DFT results

According to HSE06, CsSbO(OH)2 (space group P21/m) has a static dielectric constant of 7.4. According to r2SCAN+rVV10, KSr2Cl5 (space group I4/mcm) has a density of 3.04 g/cm³, an energy above competing phases of 46 meV/atom and a cohesive energy of 4.16 eV/atom. At the r2SCAN+rVV10 level, NaGeCl3 (space group R3c) shows a mean energy of the longitudinal polar phonons of 29 meV and a static permittivity behind the polarons of 10.4. According to PBE, KBeAs (space group P63/mmc) has a volume of 23.1 Å³ per atom. According to r2SCAN, from the optical spectrum, Mg3NiPt2Sn3 (space group P3m1) has a plasma energy of the free electrons of 6.61 eV. At the r²SCAN level, Cd2ZnO3 (space group R3m) shows a density of 7.22 g/cm³, a cohesive energy of 3.31 eV/atom and a states at Fermi level of 0.009 per eV per atom. According to r²SCAN, SnAsI (space group R3m) has an electron effective mass of 0.26 electron masses. According to r2SCAN+rVV10, CsHg2InF6 (space group I-4) has a theoretical band gap of 2.79 eV. At the PBEsol level, Y2PdAg (space group Fm-3m) (wavelength: 633, thickness: 10) shows a yellowness b* of 20, a chroma C* of 20, a share of sunlight that a flat surface absorbs of 40 %, a transmittance of daylight through a film 10 nm thick of 50 %, a width of the hyperbolic range of photon energy of 0.00 eV and a contrast of the reflectance between polarisations at 633 nm of 0 points. According to r²SCAN, Cs10Zr5AsF27 (space group Cm) has an electronic permittivity of 2.70, a lowest optical vibration of 23 cm⁻¹, a highest vibration at Γ, with the longitudinal shift of 567 cm⁻¹, a largest principal Born charge of Zr of 11.26 e and a largest principal refractive index of 1.81. At the PBEsol level, TiMo2AlC2 MAX phase (wavelength: 633, thickness: 10) shows a least plasma energy over polarisations of 2.40 eV, a ratio of the second-greatest to the greatest of the three principal plasma energies of 1, a reflectance at 633 nm of 48 %, a plasmonic quality −ε1/ε2 at 633 nm of 0.00, a lightness L* of 74 and a redness a* of 2. At the r²SCAN level, YMgSn (space group I4/mmm) shows a mean absorption of a small sphere in water from 700 to 1350 nm of 7.1 μm² per μm³ and a mean absorption of a small sphere in water from 400 to 700 nm of 14.0 μm² per μm³.